DFT (PBE) gives the (11-20) surface plane of Al2NP (P3m1, no. 156) (8.6 Å film) an IP of 5.02 eV. MACE-MPA-0 (machine-learned potential) predicts that the (10-10) surface plane of Ti2CO (R-3m, no. 166) (5.2 Å film) has a surface energy per unit area of 2.94 J m-2. DFT (PBEsol) predicts that TiSi2O6 (C2, no. 5) has a Γ-point frequency of the computational cell's topmost phonon branch of 1093 1/cm and an excess enthalpy over a mechanical mixture of P3221 SiO2 and P3221 TiO2 of 5.730 meV atom⁻¹. DFT (PBE) predicts that C substituting for N (site 1 of 3) in Sc4YAlN6 (C2) (4.17% C) has a lattice parameter a of 5.556 Å, a b lattice parameter of 9.633 Å, a c of 5.554 Å, a mean dopant–neighbour distance over the 6 closest atoms of 2.277 Å and a ΔV/V (per-atom volumes) of 0.508 %. DFT-LDA predicts that ordered LiBr0.25Cl0.75 (Pm-3m, no. 221) has a polycrystalline transverse sound velocity of 3.054 km/s and a θD^el of 397.0 K. PET-OMAD-S (machine-learned potential) predicts that the (010) surface plane of In2AuSb3 (Imm2, no. 44) (20.9 Å film) has a surface energy per unit area of 0.35 J m-2. PBE+D3(BJ) predicts that a free-standing 2D crystal of BeCl2 (P-3m1, no. 164) (2 layers) (remark: doubtful) has an average layer spacing d_avg of 5.771 Å. DFT-LDA gives Cr at the W position (Cr_W) in TaWS3Te (P3m1, no. 156) (1 in 4) (remark: doubtful) an electronic density of states near the Fermi level (within about 0.4 eV) of 0.388 states/eV per atom. rSCAN gives CdIn2Se3S (P1, no. 1) a mh* (harmonic average over directions) of 0.370 m₀. PET-OMAD-S (machine-learned potential) predicts that the (100) surface plane of HfMoSi (Pnma, no. 62) (10.4 Å film) has a surface energy per unit area of 3.00 J m-2. DFT-LDA gives a free-standing 2D crystal of ordered SnS0.5Se0.5 (Pmc2_1, no. 26) (2 layers) (remark: doubtful) an IP of 4.65 eV. WC predicts that the (110) surface plane of In2NP (Pmc2_1, no. 26) (10.0 Å film) (remark: doubtful: it includes the strain energy of another functional's geometry) has a surface energy per unit area of 0.73 J m-2.